Computed values

Crystal  Symmetry  Method  Result
Ag(AsF6)F  Pnma  r2SCAN meta-GGA  spacing between the uppermost valence band and the next one of like spin 0.00 eV
SrCu5P3  Cmcm  r2SCAN meta-GGA  optical dielectric constant (real part, 633 nm) 6.4; imaginary part of the dielectric function at 633 nm 9.6
Ba2InSb2  Cmc21  r2SCAN+rVV10  absorptive part of the interband relative permittivity at 0.5 eV 4.3; absorptive part of the interband relative permittivity at 0.75 eV 3.7; absorptive part of the interband relative permittivity at 1 eV 6.7; absorptive part of the interband relative permittivity at 1.25 eV 6.9; absorptive part of the interband relative permittivity at 1.5 eV 8.0; absorptive part of the interband relative permittivity at 2 eV 7.2
La6Ru2Pd  C2/m  r2SCAN meta-GGA  product of resistivity and electron mean free path along the least favourable axis 25.1 ×10⁻¹⁶ Ω m²
LiFe3Cl8  C2/m  r2SCAN+U+rVV10  E_f -1.31 eV per atom
Ac2O2(SO4)  C2/c  r2SCAN meta-GGA  energy above the hull (EAH) 0.0 meV per atom; E_coh 5.96 eV per atom; density ρ 7.13 g cm⁻³; formation enthalpy with spin-orbit coupling -2.948 eV per atom
C13H17BrCl2N2OPtS  P-1  r2SCAN+rVV10  Br 4p orbital occupancy per atom 5.0; occupied Br 4p band centre relative to the VBM -2.53 eV; Cl 3p orbital occupancy per atom 5.6; occupied Cl 3p band centre relative to the VBM -1.58 eV
Nb3Au2  I4/mmm  r2SCAN meta-GGA  B_0 187 GPa